First-principles data

Q: What does ωB97M-V/SMD//B3LYP-D4 give for F⁻-induced Ge–Si bond scission in the SiGe model cluster GeH(GeH3)2-SiH3 in water (3 more waters included explicitly, 1 mol dm⁻³ etchant, proceeds directly with no adduct) (remark: this method missed its lab check)?
A: The Gibbs energy change ΔG for forming the prereaction complex from the separated reactants at 25 °C is 31.7 kJ mol⁻¹, the Gibbs energy of the first intermediate relative to the separated reactants (with the bond broken and a new group on the center, 25 °C) is 164.2 kJ/mol, the Gibbs free energy of the second intermediate (bond cleaved, new group on the central atom) relative to the separated reactants at 25 °C is 165.3 kJ mol⁻¹, the G_rel of the 3rd TS (H transfer, T = 25 °C, zero at separated reactants) is 174.5 kJ mol⁻¹ and the Gibbs free energy change from the separated reactants to the product complex at 25 °C is 60.2 kJ mol⁻¹.

Task: estimate the HSE06 on r2SCAN+rVV10 geometries result for polar orthorhombic (Pca21) ZrO2 with Sr on 3.12% of the cation sites and compensating vacancies on 1.56% of the O sites ((001) film at -1% biaxial strain, one quasi-random Zr31SrO63 cell, lowest unconstrained path found for polarization reversal in 32 formula units) (remark: not checked against measurements).
Answer: polarization reversal barrier 31.0 meV per formula unit

Task: estimate the r²SCAN result for tantalum at the Σ9 (221)[1-10] symmetric tilt grain boundary in bcc molybdenum (segregation site: most compressed Mo, boundary area per solute atom = 0.89 nm²) (remark: this method missed its lab check).
Answer: energy of the segregated solute minus that of the solute on a substitutional site in bulk Mo 0.70 eV

Q: What does r2SCAN + transition-state theory with r2SCAN vibrations give for interstitial Ni in NiSi (space group #62) (remark: this method missed its lab check on diffusion in compounds)?
A: The log10 of the defect diffusion coefficient along the a axis in cm²/s at 300 °C is -19.9.

Q: What does ωB97X-D3(BJ) give for gaseous TiHCl2⁺ (singlet, cation of: dichlorohydridotitanium) (remark: a ground state's spin is unsure)?
A: The zero-point energy correction is 0.256 eV.

Task: estimate the r²SCAN result for an O atom (bonded to 4 Zn; 3.12 Å from the defect) at an O vacancy (charge 0; the missing O was bonded to 3 In and 1 Zn; nearest metals Zn at 1.9 Å, In at 2.1 Å, In at 2.2 Å, In at 2.7 Å and Zn at 3.3 Å) in a-InZnO (In:Zn = 1:1) (remark: such values missed their lab check; a learned potential made the glass; the structure isn't a minimum in HSE06; it may ionize in a larger cell).
Answer: ¹⁷O quadrupolar coupling constant C_Q 2.83 MHz and quadrupolar asymmetry parameter η_Q 0.21

Q: What does LAK on r2SCAN geometries give for an O atom (bonded to 1 Ga and 2 Zn; 2.82 Å from the defect) at interstitial H (charge -1; as H on metal; nearest metals In at 1.8 Å, Zn at 2.0 Å, Ga at 2.9 Å, Ga at 3.0 Å and Ga at 3.2 Å) in amorphous InGaZnO4 (remark: such values missed their lab check; a learned potential made the glass; usually not the lowest form at this charge; includes a lasting rearrangement of the glass)?
A: The ¹⁷O quadrupolar coupling constant C_Q is 3.34 MHz.

Q: What does PBE0-D3(BJ)//ωB97X-D3(BJ) give for the gas-phase dissociative ionization e⁻ + GeHFCl → GeHF⁺ + Cl + 2 e⁻ (remark: not checked against measurements)?
A: The 0 K thermochemical threshold energy is 12.34 eV.

Task: estimate the r2SCAN on r2SCAN+rVV10 geometries result for a surface O atom (bonded to H and Al, and to Hf of the adsorbate; donating an H bond to O; level with the adsorbate-free surface's top heavy atom) beside the adsorbed product of the step O-H* + HfCl4 → O-HfCl3* + HCl on AlN(10-10) slab with each top Al terminated by a single OH and each top N by a single H (areal coverage of 1.08 per square nanometer) (remark: the surface is metastable, as it has a lower form; the product may have lower forms).
Answer: ground-state q_Bader(O) -1.49 e and Bader charge on O in the core-hole state, including the charge of the hole -0.90 e

Task: estimate the r2SCAN+rVV10 result for SiH(NMe2)3 adsorbed on fluorinated monoclinic ZrO2(-111), with 18.0 F per nm² (intact molecule, surface coverage 0.75 nm^-2) (remark: the surface is metastable, as it has a lower form).
Answer: shortest H-Zr bond length between adsorbate and surface 2.35 Å, largest change in Si-H bond length on adsorption 0.081 Å and largest change in Si-N bond length on adsorption -0.021 Å

Q: What does rev-vdW-DF2 give for substitutional vanadium at the Hf site in free-standing monolayer 1T-HfSe2 (remark: depends on the cell's size; a lower bound, as the guest's own compounds aren't counted; not checked against measurements)?
A: The E_f (q = 0, Hf-rich, μ_V = μ(bcc V)) is 2.60 eV and the E_f (q = 0, Se-rich, μ_V = μ(bcc V)) is -1.22 eV.

Task: estimate the B3LYP-D4/C-PCM result for intermediate 2 of the SiF3-OSi(OH)3 + HF2⁻ reaction in water (Si–O scission, cluster model of SiO2) (3 further explicit waters, etchant at 1 mol/L, associative path; at this point: adduct).
Answer: Si–O_LG distance (LG: leaving group) 1.740 Å